one-shot HSE06 on r²SCAN+rVV10 orbitals and geometries predicts that an isolated slab with 6 metal-atom layers built from bulk ferroelectric Pca21 Hf0.5Zr0.5O2 in the (001) orientation (polar along c, Hf and Zr alternating plane by plane, 1×2 supercell, 2 OH⁻ added to the positive end and 2 H⁺ added to the negative end of the polarization, 1 Zn replacing Hf and 1 missing O per 53 Å² cell, dopants placed in the outermost cation layer at the negative end) (remark: not checked against measurements; includes a lasting rearrangement of the host) has an incorporation energy of Zn from wurtzite ZnO, with monoclinic HfO2 as by-product of -0.181 eV per Zn.